perovskite-phase PbTiO3 ((001) film at -1% biaxial strain, space group P4mm, pseudocubic axes a ≤ b) was studied in r2SCAN+rVV10 (remark: not checked against measurements; functionals give different space groups; the cell is polar, so this may be a frozen ferroelectric's response), where its ionic polarisation using formal charges equals 49.9 μC cm⁻².
Within PBEsol, perovskite BaTiO3 ((111) film at 0% biaxial strain, space group Cm, pseudocubic axes a ≤ b ≤ c) (remark: not checked against measurements; functionals give different space groups; the cell is polar, so this may be a frozen ferroelectric's response) is found to have an ionic polarisation using formal charges of 22.6 μC cm⁻².
a periodic (111) heterostructure of alternating SrTiO3 and LaScO3 perovskite layers (2 and 2 cation planes in turn, stress-free, space group P1, pseudocubic axes a ≤ b ≤ c) was studied in PBEsol (remark: not checked against measurements; the cell is polar, so this may be a frozen ferroelectric's response; omits the quantum motion that keeps real SrTiO3 non-polar), where its ionic polarisation using formal charges equals 6.0 μC cm⁻².
(Sc + W)-doped rutile TiO2 (8-f.u. cell, Ti sites substituted with 2 Sc and 1 W) (lowest arrangement found, stress-free, space group Imm2, the ideal rutile cell's axes a ≤ b) was studied in PBEsol (remark: not checked against measurements; the cell is polar, so this may be a frozen ferroelectric's response; undoped rutile TiO2 comes out much too soft; includes local shifts around the defects), where its ionic polarisation using formal charges equals 3.7 μC cm⁻².
TiO2:Ce (rutile, 3 Ce_Ti in 8 f.u.) (one quasi-random cell, stress-free, space group C2, the ideal rutile cell's axes a ≤ b) was studied in LDA (remark: not checked against measurements; the cell is polar, so this may be a frozen ferroelectric's response; undoped rutile TiO2 comes out much too soft; includes local shifts around the defects), where its ionic polarisation using formal charges equals 11.8 μC cm⁻².
(Al + P)-doped rutile TiO2 (16-f.u. cell, Ti sites substituted with 1 Al and 1 P) (lowest arrangement found, stress-free, space group P1, the ideal rutile cell's axes a ≤ b) was studied in r2SCAN+rVV10 (remark: not checked against measurements; the rutile cell can't hold a distortion that may lower it; the cell is polar, so this may be a frozen ferroelectric's response; undoped rutile TiO2 comes out much too soft; includes local shifts around the defects), where its ionic polarisation using formal charges equals 15.9 μC cm⁻².
perovskite CaTiO3 ((110) film at +2% biaxial strain, space group Pna21, pseudocubic axes a ≤ b) was studied in r2SCAN+rVV10 (remark: not checked against measurements; the cell is polar, so this may be a frozen ferroelectric's response), where its ionic polarisation using formal charges equals 14.3 μC cm⁻².
perovskite SrTiO3 with 1 La for Sr and 1 Al for Ti in 4 formula units (lowest arrangement found, (001) film at +2% biaxial strain, space group P1, pseudocubic axes a ≤ b) was studied in PBEsol (remark: not checked against measurements; functionals disagree on how polar it is; for one orientation of the dopants; the cell is polar, so this may be a frozen ferroelectric's response; omits the quantum motion that keeps real SrTiO3 non-polar; includes local shifts around the defects), where its ionic polarisation using formal charges equals 11.4 μC cm⁻².